Crystal  Space group  Case  Theory  Remark  Result
InN (10-10) surface, otherwise clean  -  reaction NH3(g) + H* → NH2* + H2(g) (exchange with a surface group; the molecule's H atom bonds to the surface group's H atom, and the rest of the molecule stays on the surface) at a surface In atom, 1.61 nm² cell  RPBE//r2SCAN+rVV10  not checked against measurements  adsorption energy before reaction (negative if bound) -0.94 eV; reaction energy from separated reactants to separated products -0.06 eV; E(adsorbed products) − E(separated reactants), before desorption -0.01 eV; energy needed to release the adsorbed product into the gas phase -0.05 eV
TiN(001)/monoclinic HfO2(010)/TiN(001) capacitor with excess oxygen (7.5 atoms/nm²)  -  O atom (bonded to 3 Hf at 2.06 to 2.17 Å; 2.7 Å from the defect's centre; 4.7 Å into the monoclinic HfO2(010) from the electrode's outer plane) at Ti on Hf's site (2.9 Å into the monoclinic HfO2(010) from the electrode's outer plane) in a stack  r²SCAN  one small model of the interface  ground-state atoms-in-molecules (AIM) charge on O -1.35 e; occupancy gain of the atom carrying the core hole (states within about ±1 eV of E_F) 0.00
hydroxylated w-ZnO(0001) with a bridging OH coverage of 5.6 nm⁻²  -  C atom (bonded to 2 H and C, and to O of the surface) of intact adsorbed C2H4, coverage 0.92 per nm²  r2SCAN+rVV10  the slab has an unscreened polarization field; a bond of the surface opens  C–H bond length 1.10 Å; C–C bond length 1.52 Å; C–O bond length to the surface 1.45 Å; height relative to the topmost heavy atom of the surface before adsorption 1.3 Å
reaction TiBr4* → TiBr3* + Br* on Al-terminated γ-TiAl(110) precovered with 8.8 H per nm²  -  1.37 nm² cell  harmonic transition-state theory on RPBE//rev-vdW-DF2  may be too fast, as any rise to the separated fragments isn't counted  log10(k_f/s⁻¹) at 200 °C 9.7; log10(k_f/s⁻¹) at 300 °C 10.3; log10(k_f/s⁻¹) at 400 °C 10.7; common logarithm of the reaction probability per surface collision from the gas phase at 300 °C, layer blocking not included 0.0
dangling bond on an N atom bonded to three Ga, near SiO2/polar-Al0.25Ga0.75N interfaces  -  0.9 Å into the Al0.25Ga0.75N from interface 2, the N face, (000-1), of Al0.25Ga0.75N against SiO2, total charge 0, reaction: N-H + H′2 → N-H′ + HH′  r²SCAN  one path at one site in one model; not checked against measurements  initial-state energy relative to the isolated neutral passivated site and gas-phase H2 -0.04 eV; ΔE_TS relative to a lone neutral passivated DB and H2 gas 2.45 eV; energy of the final configuration relative to an isolated uncharged passivated centre and one H2 molecule in vacuum -0.04 eV
BAs  F-43m  in tension along [221], other stresses relaxed  RPBE  -  true axial stress σ_t under 1% tensile strain 2.90 GPa; true axial stress σ_t under 2.5% tensile strain 6.94 GPa; true axial stress σ_t under 5% tensile strain 12.8 GPa; true axial stress σ_t under 7.5% tensile strain 17.7 GPa; true axial stress σ_t under 10% tensile strain 21.5 GPa; true axial stress σ_t under 12.5% tensile strain 24.3 GPa
the aqueous cleavage of the Ga-O bond of Ga(OH)2(H2O)-OGa(OH)2(H2O) (a cluster model of Ga2O3) by acid hydrolysis with H3O⁺  -  3 further explicit waters, etchant at 1 mol/L, hydrolysis  r2SCAN-D4/SMD//B3LYP-D4  this method missed its lab check; the change with temperature is unreliable; the metal has fewer neighbors than in many solids, so may react far more easily than its film; the metal may hold too few waters; ωB97M-V's barriers on metals are below measured ones; forms with a further bridge, which can be much lower, were left out  per-bond log10 TST rate (rate in s⁻¹) for 1 M etchant at T = 160 °C 8.1
hydroxylated α-cristobalite SiO2(101) (single silanols, 4.9 OH/nm²)  -  band of the O-H stretch of OH bonded to Ru (one mode per cell) at the reacting site after the step O-Ru(C5H5)(CO)2* + H2O → O-Ru(OH)(CO)2* + CpH (earlier: RuCpEt(CO)2 binds at O-H and loses Et as C2H6), 1.6 nm² cell  r2SCAN+rVV10  such values missed their lab check in r2SCAN+rVV10; the product may have lower forms  wave number (harmonic) 3814 cm⁻¹; Morse-estimated fundamental ν_01 3625 cm⁻¹; harmonic wavenumber after deuteration (H → D) 2778 cm⁻¹
gaseous MoCl5(NHMe2)  -  name: pentachloro(dimethylamine)molybdenum  G0W0@ωB97X-D3(BJ)//ωB97X-D3(BJ)  not checked against measurements  electron binding energy of occupied level 13, numbered downward from the highest with degenerate levels taken together 14.0 eV; electron binding energy of occupied level 14, numbered downward from the highest with degenerate levels taken together 14.3 eV; electron binding energy of occupied level 15, numbered downward from the highest with degenerate levels taken together 14.3 eV; electron binding energy of occupied level 16, numbered downward from the highest with degenerate levels taken together 14.9 eV; electron binding energy of occupied level 17, numbered downward from the highest with degenerate levels taken together 16.3 eV; electron binding energy of occupied level 18, numbered downward from the highest with degenerate levels taken together 17.0 eV
the reaction Si3H8* → SiH3SiH2* + SiH3* on Si-terminated C54-TiSi2(111) precovered with 10.3 CH3 per nm²  -  1.36 nm² cell  harmonic transition-state theory on r2SCAN+rVV10//rev-vdW-DF2  the same calculation in rev-vdW-DF2 missed its lab check on clean surfaces' barriers; the surface itself rearranges; it may split as it lands; the layer has a lower arrangement that the search missed; may include a further rebuilding of the surface; only an estimate, as no saddle converged  log10(k_f/s⁻¹) at 200 °C -19.4; log10(k_f/s⁻¹) at 300 °C -13.7; log10(k_f/s⁻¹) at 400 °C -9.7
HfF4(-111) slab  -  reaction Hf* + 4 F* + CH3OH(g) → Hf vacancy + HfF3(OCH3)(g) + HF(g) at a top Hf atom (originally bonded to 6 F), 1.78 nm² cell  ωB97M-V//r2SCAN+rVV10  r2SCAN+rVV10 missed its lab check on which materials etch  net reaction energy per atom removed 3.28 eV
Si2Cl6 on unpassivated AlN(10-10)  -  coverage 1.08 per nm², intact  r2SCAN+rVV10  at best metastable, as a reacted form is lower in r2SCAN+rVV10  shortest bond from adsorbate Cl to surface Al 2.47 Å; maximum change in Si–Cl bond length upon adsorption 0.061 Å; largest Δd(Si-Si) on adsorption 0.024 Å
theta-Al2O3  -  Mg substitutional on Al complexed with a Mg substitutional on Al (MgAl–MgAl), charge 0, spin 1, on the Al site with 6 O at a mean 1.93 Å and the Al site with 6 O at a mean 1.93 Å, about Ci symmetry, nucleus: O with 2 Al at 1.82 to 1.96 Å and 1 Mg at 2.13 Å, with the most spin, mean of 2 alike  r2SCAN on HSE06 geometries  in a test radical the isotropic part was over 25% off the all-electron value  ¹⁷O A_iso -37.7 MHz; ¹⁷O anisotropic hfi parameter (A∥ − a)/2 -46.7 MHz
hydroxylated m-HfO2(001), 7.6 OH nm⁻² in bridging sites  -  recoil ejection of H from the surface, kick along the outward normal to the H atom, which has 1 H-O bond to the surface and is outermost, 1.06 nm² cell at 0 K  PBEsol on r2SCAN geometries  not checked against measurements  unrelaxed removal energy of neutral H (all atoms fixed) 5.31 eV
RuSi  Pm-3m  under a constant hydrostatic tension of 2 GPa, in shear on (110) along [001], other stresses relaxed, stress and strain counted from the hydrostatic state  RPBE  -  Cauchy shear stress at 1.4% shear strain 0.88 GPa; Cauchy shear stress at 3.5% shear strain 2.30 GPa; Cauchy shear stress at 7% shear strain 4.98 GPa; Cauchy shear stress at 10.5% shear strain 7.74 GPa
HCl adsorbed on Si-terminated IrSi(011) (b < a < c) precovered with 12.7 F nm⁻²  -  1.57 nm² cell  rev-vdW-DF2  the surface itself rearranges; the layer rearranges into a lower form than its reference; the layer has a lower arrangement that the search missed; the search may have missed a lower arrangement of the layer; may include a further rebuilding of the surface; the layer is metastable  Bader charge on the adsorbate (net) 0.01 e; ΔWF on adsorption 0.15 eV; ω_max of the adsorbate (harmonic) 2841 cm⁻¹
Ge  -  Cu on a lattice site (CuGe), at the measured lattice, charge -2, spin 1/2, about Cs symmetry, nucleus: Ge with 4 Ge at 2.45 to 2.46 Å, 4.1 Å from the atom with the most spin, mean of 2 alike  PBEsol on HSE06 geometries  probably depends on the cell's size; sensitive to the k-mesh; the isotropic part lacks core polarization  isotropic component of the germanium-73 hyperfine tensor -5.53 MHz; ⁷³Ge anisotropic hf coupling A_aniso (A∥ = A_iso + 2A_aniso) -1.64 MHz
amorphous indium tin oxide (In:Sn = 9:1 in atomic ratio) with interstitial hydrogen  -  Fermi level at the conduction band minimum, against ½H2  HISS  a learned potential made the glass; not checked against measurements; some of its traps are shallow in r2SCAN, and may ionise in a larger cell  formation energy spread (1σ) over sites at charge -1 0.57 eV
Sr-doped, O-deficient Pca2_1 Hf0.5Zr0.5O2 with Sr on 3.12% of cation sites and O vacancies on 1.56% (charge-compensating) plus 1.56% (uncompensated) of the O sites  -  stress-free, one quasi-random Zr16Hf15SrO62 cell, uniform polarization reversal with oxygen crossing the cation planes, through Pbcm  LDA  the same calculation in r2SCAN+rVV10 missed its lab check; real films switch at far lower fields  intrinsic coercive field for forward switching, from the steepest slope of the energy path 16.9 MV/cm; E_c (intrinsic, max. path slope, backward) 16.8 MV/cm
Si0.5Ge0.5(100)(2×1) surface with one hydrogen atom bonded to each end of every dimer  -  C atom (in C4H13N2Si; bonded to 3 H and N; one of 4 alike) of the adsorbed product of the step Si-H* + SiH(NMe2)3 → Si-SiH(NMe2)2* + HNMe2, coverage 0.82 per nm²  HSE06 ΔSCF on r2SCAN+rVV10 geometries  not checked against measurements; one random arrangement of the alloy; the product may have lower forms  C 1s BE shift relative to C coordinated to 3 H and one N in tris(dimethylamino)silane (TDMAS) vapor -0.73 eV
ZrC  Fm-3m  Os diffusing by the vacancy mechanism, on Zr's site, paired with a vacancy of Zr  optB86b-vdW on r2SCAN geometries  not checked against measurements  solute–vacancy binding energy (positive = attractive) 2.00 eV
WOCl3 on Si-terminated tetragonal WSi2(112) with 12.1 preadsorbed O atoms per nm²  -  1.24 nm² cell  r2SCAN+rVV10//rev-vdW-DF2  the same calculation in rev-vdW-DF2 missed its lab check on clean surfaces; the surface itself rearranges; the layer rearranges into a higher form than its reference, and a lower one may exist; an adsorbed state may be short-lived; may include a further rebuilding of the surface  energy of adsorption (negative = exothermic) -1.18 eV; weakening of adsorption relative to the clean surface (positive if weaker) 2.12 eV
perovskite SrZrO3 with 1 Zn substituting for Zr and 1 O vacancy per 8 formula units  -  lowest arrangement found, stress-free, space group P1, pseudocubic axes a ≤ b ≤ c, single domain at 0 K and fixed strain  GGA-PBEsol  not checked against measurements; the cell is polar, so this may be a frozen ferroelectric's response  large-signal ε_r (E ∥ a, ±1 MV/cm) 34.8; field-induced polarization along a at 1 MV/cm (stiffer sense) 2.99 μC/cm²; energy storage density at 1 MV/cm along the a axis, in the stiffer sense 1.49 J/cm³; electric-field-induced polarisation at 1 MV/cm along the softer of the ±a directions 3.00 μC/cm²; energy-storage density W at E = 1 MV/cm (E ∥ a, softer sense) 1.49 J/cm³
sublimation 1/2 Mg2(hmds)2(C4H9)2(s) → MgC10H27NSi2(g) (C4H9 has SMILES [CH2-]CCC)  -  molecular crystal, space group C2/c, 2 formula units per primitive cell  rev-vdW-DF2  this method missed its lab check on differences between like compounds; this functional's sublimation energies depend on the pseudopotentials  sublimation energy excluding zero-point and thermal contributions 173.6 kJ/mol; heat of sublimation at 298 K (approximated as static energy − 2RT) 168.6 kJ/mol
Mg3CdTe4  P-43m  interstitial C atom (C_i), an ordered alloy  r2SCAN+rVV10 with HSE06 band edges  a lower state may be missing; a charge may not be stable  max. stable charge state q 3 e; lowest stable charge state -2 e
rhombohedral YOF  R-3m  Nb substitutional on Y (NbY)  HSE  -  zero-phonon line for hole capture in charge state +1 3.79 eV; d_FC (hole capture, initial charge state +1) 1.41 eV; mean energy of the phonons coupled to hole capture by a centre of charge +1 70 meV; S (Huang–Rhys, lower bound) for h⁺ capture at q = +1 20.1; classical hole capture barrier (q = +1) 1.01 eV; luminescence peak if a centre of charge +1 captures a hole radiatively 2.39 eV
the reactant complex of the gas-phase ligand exchange InH2F + AlH3 → InH3 + AlH2F  -  singlet  ωB97X-D3(BJ)  -  entropy with respect to the infinitely separated reactants (298 K, 1 bar) -138.5 J/(mol K); length of the extra indium-aluminum bond connecting the two reaction partners 2.72 Å; Mayer bond order of the extra indium–aluminum bond connecting the two reactant fragments 0.34; length of the extra hydrogen-aluminum bond connecting the two reaction partners 1.75 Å; Mayer bond order of the extra hydrogen–aluminum bond connecting the two reactant fragments 0.53; Hirshfeld group charge Q of the atoms originating from the first reactant 0.03 e
Hf0.5Zr0.5O2/SiO2 gate stack on Si(001)  -  O atom (bonded to 1 H at 0.97 Å, 1 Si at 1.68 Å and 1 Zr at 2.36 Å; bonded to the added H; 0.3 Å into the amorphous Hf0.5Zr0.5O2 from the SiO2/Hf0.5Zr0.5O2 interface nearest the channel's lower face) at interstitial H (charge +1; 1.0 Å into the amorphous Hf0.5Zr0.5O2 from the SiO2/Hf0.5Zr0.5O2 interface nearest the channel's lower face) in a stack  HSE06 ΔSCF  atoms' shifts narrowly missed their lab check; one small model of the interface  O 1s BE shift vs. the same atom without the defect 3.26 eV
first intermediate in the aqueous cleavage of the Si-H bond of SiH(NH2)2-H (a cluster model of hydrogen-rich nitride or polysilazane) by OH⁻  -  3 further explicit waters, etchant at 1 mol/L, associative path; at this point: adduct  B3LYP-D4/C-PCM  -  Si–H(leaving group) distance 1.571 Å; length of the new Si-O bond 1.832 Å; ∠(new ligand–central atom–leaving group) 176 degrees
an O vacancy near the interface of Al2O3 on Ge(001)  -  0.6 Å into the amorphous Al2O3 from interface 2, the lower (001) face of Ge against Al2O3, at a site bonded to 1 Al + 2 Ge  HISS  one site in one model; one charge is only metastable; includes a wider rearrangement of the stack; not converged with the cell's size; the same calculation in HSE06 missed its lab check  E(0/-2) − E_V, with E_V of Ge 1.13 eV
the transition state in the aqueous cleavage of the Cd-Te bond of Cd(OH)(H2O)2-TeH (a cluster model of CdTe) by OH⁻  -  3 further explicit waters, etchant at 1 mol/L, hydrolysis; at this point: Cd-Te breaks  ωB97M-V/SMD//B3LYP-D4  -  Wiberg bond index of the Cd–Te bond to the leaving group 0.04; charge of the central Cd in Knizia's intrinsic atomic orbital scheme 1.53 e; leaving-tellurium IAO charge -0.77 e
monoclinic ZrO2  -  Pt substitutional on Zr (PtZr), charge +2, spin 1, about C1 symmetry, nucleus: O with 3 Zr at 2.05 to 2.20 Å, 2.76 Å from the atom with the most spin  PBEsol on HSE06 geometries  a lower, rearranged state exists; the sign means little, as η is near 1  ¹⁷O quadrupole coupling constant 0.89 MHz